At the LDA level, Sr2YS3 (space group P-3m1) (on the lattice of Ca2YS3) shows a DOS within ~0.2 eV of EF of 0.201 states/eV per atom.